{"formula": "Ni₁₆Pt₁₆Ge₆Si₂₄BAs", "sg": "P1", "case": "(001) face", "xc": "r²SCAN", "adsorption energy of whole H2O in r2SCAN [eV]": -0.62}
{"formula": "Ba₄Ce₃O₉(O₂)", "sg": "P1̄", "xc": "r²SCAN", "energy of formation [eV/atom]": -3.18}
{"formula": "SnV₂Br₆", "sg": "P312", "xc": "HSE06", "calculated band gap [eV]": 3.06}
{"formula": "AgGa11O12F12", "sg": "C2", "xc": "r²SCAN", "net moment [μB/atom]": 0.00}